Calculated properties

carbon in Fd3̄m, #227, substitutional Ag, charge -1, spin 1, about C3v symmetry, nucleus: C with 4 C at 1.54 to 1.57 Å, 2.93 Å from the atom with the most spin, mean of 6 alike by DD-PBE0 on HSE06 geometries → isotropic HFCC for ¹³C 4.07 MHz, b(¹³C) (where A∥ = a + 2b) 0.62 MHz, spin density integrated over the atom's Voronoi cell 0.009 electrons
4H-SiC in P63mc, Pt on Si's site, 4H polytype, charge -2, spin 1, on the hexagonal site of Si, about C3v symmetry, nucleus: C with 4 Si at 1.86 to 1.90 Å, 4.78 Å from the atom with the most spin, mean of 3 alike by HSE06 hybrid DFT (remark: the ground state is unsure) → isotropic HFCC for ¹³C 1.87 MHz, b(¹³C) (where A∥ = a + 2b) 0.28 MHz, spin density integrated over the atom's Voronoi cell 0.004 electrons, p-orbital spin population in the atom's PAW sphere 0.002 electrons